Simulation summary

Nb2AsP (space group Cm), -1.5% uniaxial strain along [100]; DFT-PBEsol; volume: 16.2 Å³/atom